Simulation summary

| Formula | Symmetry | System | Theory | Remark | Ionization potential [eV] |
|---|---|---|---|---|---|
| serrabrancaite (MnPO4·H2O) | - | (010) surface, terminated by 2 O over 2 H and P, from the bulk band edges | HSE06 hybrid DFT | - | 9.12 |
| tungsten dinitride | Fd-3m | (311) surface, terminated by a half layer of N over W, from the bulk band edges | HSE06 hybrid DFT | - | 5.88 |
| ordered Mg0.75Zn0.25O | R-3m | (01-18) surface, terminated by Mg3ZnO4 over Mg3ZnO4, from the bulk band edges | HSE06 hybrid DFT | - | 6.00 |
| Na2GeTeO6 | P-31c | (11-24) surface, terminated by NaO over GeTeO4, from the bulk band edges | r2SCAN meta-GGA | - | 6.47 |
| Na2Hf(OH)6 | R-3 | (10-14) surface, terminated by H over OH, NaOH and O, from the bulk band edges | r²SCAN+rVV10 | - | 5.60 |
| Bi4Ta2O11 | P-1 | (010) surface, terminated by BiO over O, from the bulk band edges | r2SCAN meta-GGA | - | 5.72 |
| SrCaYRuO6 | Pc | (010) surface, terminated by O over O and Ca, from the bulk band edges | r2SCAN meta-GGA | - | 5.83 |
| C6H8ClCuN2 | C2/c | (100) surface, terminated by 2 H over H, from the bulk band edges | HSE06 hybrid DFT | - | 4.56 |
| silicon(IV) selenide | P2_1/c | (100) surface, terminated by Se over Se and Si, from the bulk band edges | HSE06 hybrid DFT | - | 6.42 |
| CaY2ZrO6 | R3 | (11-20) surface, ending in O over 2 O, from the bulk band edges | r2SCAN meta-GGA | - | 6.48 |
| MnNbO4 | C2/m | (100) surface, terminated by O over Nb, from the bulk band edges | r²SCAN+U | - | 8.13 |
| ScIn(PO4)2 | I-4m2 | (110) surface, terminated by 2 O over InP, from the bulk band edges | r2SCAN meta-GGA | - | 8.39 |
| double perovskite La2CoFeO6 | R-3 | (10-14) surface, terminated by 2 O over La2CoFeO2, from the bulk band edges | r²SCAN+U | - | 6.07 |
| ordered Mg0.125Zn0.875Se | F-43m | (100) surface, terminated by a half layer of Zn over 4 Se, from the bulk band edges | r2SCAN meta-GGA | - | 5.75 |
| GeSiS4 | I-4 | (001) surface, ending in half a plane of Ge over 2 S, from the bulk band edges | HSE06 hybrid DFT | - | 7.42 |
| RbCdZrF7 | Cmcm | (110) surface, terminated by a half layer of Rb over F, from the bulk band edges | r2SCAN meta-GGA | - | 8.46 |
| Zn2OS | I-42d | (101) surface, terminated by a half layer of Zn over S, from the bulk band edges | r2SCAN meta-GGA | - | 6.28 |
| scandium orthoaluminate perovskite | - | (001) surface, terminated by 2 O over O, from the bulk band edges | r2SCAN meta-GGA | - | 6.94 |
| ZnBeSe2 | Pna2_1 | (110) surface, terminated by ZnSe over ZnSe, from the bulk band edges | r2SCAN meta-GGA | - | 5.93 |
| sodium strontium orthoborate | P2_1/c | (001) surface, terminated by Na over O, from the bulk band edges | r2SCAN meta-GGA | - | 3.87 |
| MgGe2O5 | C2/c | (110) surface, ending in O over MgGeO, from the bulk band edges | r2SCAN meta-GGA | - | 7.56 |
| K3DyAs2S8 | C2/c | (11-1) surface, terminated by a half layer of K over a half layer of K, a half layer of K and S, from the bulk band edges | r²SCAN+rVV10 | 4f levels left out | 4.39 |
| švenekite (monocalcium arsenate) | - | (010) surface, terminated by a half layer of H over H and O, from the bulk band edges | r2SCAN meta-GGA | - | 8.02 |
| La2ScAlS6 | P21/c | (010) surface, ending in S over S and La, from the bulk band edges | HSE06 hybrid DFT | - | 6.65 |